Simulation summary

crystal, symmetry, functional, result
CePd3In2, "Pnma, #62", r2SCAN, "electrons per atom (filled shells, Ce 5d) 2.1; band centre from the Fermi level (filled shells, Ce 5d) -2.72 eV; electrons per atom (filled shells, Ce 4f) 1.2; band centre from the Fermi level (filled shells, Ce 4f) -0.40 eV; electrons per atom (filled shells, Pd 4d) 9.3; band centre from the Fermi level (filled shells, Pd 4d) -3.16 eV"
ZrMn3, "R-3m, #166", r2SCAN, "electrons per atom (filled shells, Zr 4d) 3.2; band centre from the Fermi level (filled shells, Zr 4d) -1.69 eV; electrons per atom (filled shells, Mn 3d) 5.6; band centre from the Fermi level (filled shells, Mn 3d) -2.94 eV"
V2MoB4, "Immm, #71", r2SCAN, "electrons per atom (filled shells, V 3d) 3.9; band centre from the Fermi level (filled shells, V 3d) -2.75 eV; electrons per atom (filled shells, Mo 4d) 5.1; band centre from the Fermi level (filled shells, Mo 4d) -4.57 eV; electrons per atom (filled shells, B 2p) 2.5; band centre from the Fermi level (filled shells, B 2p) -5.69 eV"
Ba6SbTe2I3, C2/m, r²SCAN+rVV10, "electrons per atom (filled shells, Ba 5p) 6.0; band centre from the Fermi level (filled shells, Ba 5p) -15.00 eV; electrons per atom (filled shells, Sb 5s) 1.8; band centre from the Fermi level (filled shells, Sb 5s) -8.93 eV; electrons per atom (filled shells, Sb 5p) 5.0; band centre from the Fermi level (filled shells, Sb 5p) -2.12 eV"
Ag2NiCr3Se8, R-3m, r2SCAN, "electrons per atom (filled shells, Ag 4d) 9.7; band centre from the Fermi level (filled shells, Ag 4d) -4.01 eV; electrons per atom (filled shells, Ni 3d) 8.6; band centre from the Fermi level (filled shells, Ni 3d) -2.57 eV; electrons per atom (filled shells, Cr 3d) 4.7; band centre from the Fermi level (filled shells, Cr 3d) -2.08 eV"
SrPdAgGa2, "I-4m2, #119", r2SCAN, "electrons per atom (filled shells, Pd 4d) 9.4; band centre from the Fermi level (filled shells, Pd 4d) -3.08 eV; electrons per atom (filled shells, Ag 4d) 9.7; band centre from the Fermi level (filled shells, Ag 4d) -5.37 eV; electrons per atom (filled shells, Ga 4s) 1.4; band centre from the Fermi level (filled shells, Ga 4s) -6.47 eV"
Ba2BiAmO6, "C2/m, #12", r2SCAN, "electrons per atom (filled shells, Am 6d) 1.6; band centre from the valence band top (filled shells, Am 6d) -3.53 eV; electrons per atom (filled shells, Am 5f) 5.9; band centre from the valence band top (filled shells, Am 5f) -1.30 eV; electrons per atom (filled shells, O 2p) 4.9; band centre from the valence band top (filled shells, O 2p) -2.69 eV"
RbSbSe2, "P-1, #2", r²SCAN+rVV10, "electrons per atom (filled shells, Rb 4p) 6.0; band centre from the valence band top (filled shells, Rb 4p) -10.41 eV; electrons per atom (filled shells, Sb 5s) 1.8; band centre from the valence band top (filled shells, Sb 5s) -8.33 eV; electrons per atom (filled shells, Sb 5p) 2.6; electrons per atom (filled shells, Se 4p) 4.7"
LiCdInCl6, P-31c, r2SCAN, "electrons per atom (filled shells, Cd 4d) 10; band centre from the valence band top (filled shells, Cd 4d) -6.66 eV; electrons per atom (filled shells, In 5s) 0.8; band centre from the valence band top (filled shells, In 5s) -6.06 eV; electrons per atom (filled shells, In 5p) 1.4; electrons per atom (filled shells, Cl 3p) 5.6"
Ba2IrCuN, "P4/mmm, #123", r²SCAN+rVV10, "electrons per atom (filled shells, Ba 5p) 5.9; band centre from the Fermi level (filled shells, Ba 5p) -13.67 eV; electrons per atom (filled shells, Ir 5d) 7.8; band centre from the Fermi level (filled shells, Ir 5d) -2.83 eV; electrons per atom (filled shells, Cu 3d) 9.9; band centre from the Fermi level (filled shells, Cu 3d) -2.57 eV"
ordered AmSe1.75S0.25, "P1, #1", r2SCAN, "electrons per atom (filled shells, Am 6d) 1.9; electrons per atom (filled shells, Am 5f) 6.5; band centre from the Fermi level (filled shells, Am 5f) -0.64 eV; electrons per atom (filled shells, Se 4p) 4.2; band centre from the Fermi level (filled shells, Se 4p) -2.89 eV; electrons per atom (filled shells, S 3p) 4.5"
Zr3RhAu2Zn3, "P-62m, #189", r2SCAN, "electrons per atom (filled shells, Zr 4d) 3.3; band centre from the Fermi level (filled shells, Zr 4d) -2.23 eV; electrons per atom (filled shells, Rh 4d) 8.5; band centre from the Fermi level (filled shells, Rh 4d) -2.66 eV; electrons per atom (filled shells, Au 5d) 9.5; band centre from the Fermi level (filled shells, Au 5d) -5.54 eV"